First-principles data

compound; space group; functional; g(EF) [per eV per atom]
ScFe4B4; P42/n; r²SCAN; 0.38
NiPt2Te6; No. 12; r²SCAN+rVV10; 0.32
NdNi9Si2; No. 141; r²SCAN; 0.59
TiTaMo; No. 12; r²SCAN; 0.91
PdTiTe2; No. 14; r²SCAN+rVV10; 0.10
Ta3Nb4Co6; No. 166; r²SCAN; 0.89
Ca2Au2Ga; No. 71; r²SCAN; 0.46
BaGaSi; P-6m2; r²SCAN; 0.40
Ag2Zn4Al; No. 166; r²SCAN; 0.32
Ba2CaZn3; No. 65; r²SCAN; 0.71
PdPt2B; No. 74; r²SCAN; 0.56
Y2Mg3Zn3; R3m; r²SCAN; 0.35
Na2ZnSi; No. 63; r²SCAN; 0.056
PdAg3Au2; P6/mmm; r²SCAN; 0.28
Li4Sc3USe8; R-3m; r²SCAN; 0.087
Cu3GeSeS3; No. 8; r²SCAN; 0.58